{"formula": "Cu at the fcc Ir Σ9 (114)[1-10] symmetric tilt GB", "case": "substituted for Ir where the boundary is most open, one solute atom per 1.25 nm² of grain boundary", "xc": "r²SCAN", "remark": "this method missed its lab check", "impurity segregation energy with respect to the substitutional position in bulk Ir (negative = attractive) [eV]": -0.25}
{"formula": "lone Sc atom on a substrate-free pristine 1T-HfSe2 single layer", "xc": "RPBE on r2SCAN+rVV10 geometries", "remark": "the same calculation in r2SCAN+rVV10 missed its lab check; may not be converged", "binding strength at the deepest site, measured from the isolated atom (positive if bound) [eV]": 3.59, "saddle-point energy for permeation relative to the free atom [eV]": -1.27}
{"formula": "cubic gallium phosphide", "sg": "F-43m", "case": "fully relaxed (111)[-1-12] shear deformation", "xc": "GGA-PBEsol", "remark": "not checked against measurements", "engineering shear strain at peak shear stress [%]": 28}
{"formula": "Si–O bond cleavage of Si(CH2CH2CF3)(CH3)2–OSiH3 by H3PO4 in aqueous solution (cluster model of a silylated oxide or low-k dielectric film)", "case": "3 additional explicit water molecules, 1 M etchant, direct pathway without adduct formation", "xc": "ωB97M-V/C-PCM//B3LYP-D4", "remark": "this method missed its lab check", "complexation free energy at 25 °C (reactant complex minus separated reactants) [kJ mol⁻¹]": 32.0, "free energy of activation (ΔG‡) measured from the separate reactants for replacing one Si-O bond by a new Si-O bond with 3 hydrogen transfers at 25 °C [kJ mol⁻¹]": 111.0, "product-complex free energy at 25 °C, referenced to the free reactants [kJ mol⁻¹]": 22.1}
{"formula": "phosphosilicate glass with one P to eight Si (modelled as Si32P4O74)", "case": "reaction P-O + HBr → P-Br + H-O of one molecule with one P-O bond, at one 1.54 Å bond picked as typical, with the attacked P bonded to 4 O, and the leaving O to 1 P and 1 Si at an angle of 157° to the bond", "xc": "PBE0-D3(BJ) on r2SCAN+rVV10 geometries", "remark": "the glass is a bond-switching model", "computed Γ-point band gap of the cell before the molecule is introduced [eV]": 7.85, "computed cell bandgap at the Γ point with the molecule adjacent, prior to reaction [eV]": 7.38, "computed zone-centre energy gap of the cell at the reaction's saddle point [eV]": 5.55, "computed supercell band gap at Γ in the product state [eV]": 7.55}
{"formula": "the gas-phase dissociative electron attachment e⁻ + Ga(NH2)(NHtBu)2 → Ga(NHtBu)2⁻ + NH2", "xc": "PBE0-D3(BJ)//ωB97X-D3(BJ)", "remark": "not checked against measurements", "thermodynamic threshold energy at 0 K [eV]": 2.14}
{"formula": "beta-silicon nitride", "case": "Tc incorporated on the Si sublattice, overall spin moment 1 μB when the defect charge is -2, 0 μB when it is -3, metastable arrangement when it is -2", "xc": "DD-r2SCAN", "remark": "one charge is never the lowest (negative U); such barriers missed their lab check, and real ones can be far lower", "electron capture barrier E_b (classical, CCD, initial charge state q = -2) [eV]": 1.77, "nonradiative electron capture barrier in the Marcus approximation, charge state -2 before capture [eV]": 1.49}
{"formula": "cubic BN (F-43m) containing 2.7×10²¹ cm⁻³ substitutional Si on B sites (3.12% site fraction)", "case": "periodic charge-neutral doping, pristine r2SCAN lattice constants, SOC not included", "xc": "r²SCAN", "remark": "not checked against measurements", "band velocity at E_F normalised to the undoped value after correction for band folding by the dopant array": 0.99, "unfolded spectral weight at the Fermi level [%]": 94, "relative Si weight in the band's Fermi-surface states [%]": 10, "contribution of the replaced host atom to the band at the Fermi surface before doping [%]": 1.9}
{"formula": "cubic copper", "sg": "Fm-3m", "case": "pair of substitutional Ni and S atoms on the Cu sublattice, 108-site supercell, pair separation 3.66 Å, lattice-site separation 3.57 Å, 4 common host neighbors", "xc": "r²SCAN", "Ni site moment, m(Ni) [Bohr magnetons]": 0.00, "S site moment, m(S) [Bohr magnetons]": 0.00}
{"formula": "amorphous In-Ga-Zn-O (In:Ga:Zn = 4:1:1)", "case": "O atom (bonded to 4 In; 2.96 Å from the defect) at interstitial H (charge +1; as a hydroxyl; nearest metals In at 2.5 Å, In at 2.6 Å, In at 2.6 Å, In at 2.7 Å and Ga at 2.8 Å)", "xc": "HSE06 on r2SCAN geometries", "remark": "such values missed their lab check; a learned potential made the glass; the sign means little, as η is near 1", "C_Q(¹⁷O) [MHz]": 1.38}
{"formula": "polar Pca2₁ phase of ZrO2 with 3.12 cat.% Be and compensating vacancies on 1.56% of O sites", "case": "uniform cation-plane-crossing switching path through Pbcm (oxygen crosses), (001) film, ε_biax = -2%, one quasirandom Zr31BeO63 cell", "xc": "GGA-PBEsol", "remark": "the same calculation in r2SCAN+rVV10 missed its lab check; real films switch at far lower fields", "intrinsic coercive field from max. dE/dP along the path, forward switching [MV/cm]": 19.1, "E_c,int from the path's maximum slope, backward direction [MV/cm]": 15.2}
{"formula": "gaseous PdH(hfac)", "case": "name: (hexafluoroacetylacetonato)hydridopalladium", "xc": "PBE0-D3(BJ)//ωB97X-D3(BJ)", "remark": "not checked against measurements", "first vertical ionization energy [eV]": 9.57, "adiabatic ionization energy (rearranged cation) [eV]": 7.51, "electron affinity (vertical) [eV]": 2.09, "AEA [eV]": 2.53, "vertical photodetachment energy of the anion [eV]": 3.17}